First-principles data

| compound | system | functional | remark | Cl 2p3/2 core-level shift with respect to Si-bound Cl in gaseous Si$_{2}$Cl$_{6}$ [eV] | initial-state Cl 2p3/2 chemical shift referenced to Si-bonded Cl in the free Si$_{2}$Cl$_{6}$ molecule [eV] | Cl 2p3/2 core-level shift minus its initial-state part, relative to Cl bonded to Si in gas-phase Si$_{2}$Cl$_{6}$ [eV] |
|---|---|---|---|---|---|---|
| hydroxylated (-111) surface of monoclinic HfO$_{2}$ with 2.3 terminal and 2.3 bridging OH groups per nm² | Cl atom (in Cl5Si2; bonded to Si; Cl-Si 2.04 Å; one of 2 alike) of reacted Si2Cl6 (split into Cl5Si2 (on Hf and O) and Cl (on Hf)), coverage 0.76 × 10¹⁴ cm⁻² | r2SCAN ΔSCF on r2SCAN+rVV10 geometries | not checked against measurements; other products may be lower | -1.84 | -0.76 | -1.08 |